HSE06 gives the vacancy–magnesium complex (Vac_N–Mg_B) in hexagonal BN (at the measured lattice, charge +1, spin 1/2, about Cs symmetry, nucleus: N with 3 B at 1.44 Å, 2.44 Å from the atom with the most spin, mean of 2 alike) a ¹⁴N A-tensor eigenvalue of smallest magnitude of 3.21 MHz, a nitrogen-14 hyperfine interaction tensor eigenvalue with the middle absolute value of 3.37 MHz, a ¹⁴N HFC tensor principal value of greatest magnitude of 8.15 MHz and a core-polarization correction to the ¹⁴N Fermi-contact hyperfine coupling of -1.49 MHz.

HSE06 predicts that a zinc atom occupying an aluminum lattice site in wurtzite AlN (space group No. 186) (charge 0, spin 1/2, about C3v symmetry, nucleus: N with 4 Al at 1.89 to 1.90 Å, 2.92 Å from the atom with the most spin, mean of 3 alike) has a ¹⁴N A-tensor eigenvalue of smallest magnitude of 0.10 MHz, a nitrogen-14 hyperfine interaction tensor eigenvalue with the middle absolute value of 0.13 MHz, a ¹⁴N HFC tensor principal value of greatest magnitude of 7.46 MHz and a core-polarization correction to the ¹⁴N Fermi-contact hyperfine coupling of -2.33 MHz.

HSE06 gives interstitial Au in wurtzite GaN (space group P63mc) (charge 0, spin 1/2, about C1 symmetry, nucleus: N with 4 Ga at 1.93 to 1.98 Å, 3.08 Å from the atom with the most spin) a ¹⁴N A-tensor eigenvalue of smallest magnitude of 23.9 MHz, a nitrogen-14 hyperfine interaction tensor eigenvalue with the middle absolute value of 23.9 MHz, a ¹⁴N HFC tensor principal value of greatest magnitude of 31.2 MHz and a core-polarization correction to the ¹⁴N Fermi-contact hyperfine coupling of -1.91 MHz.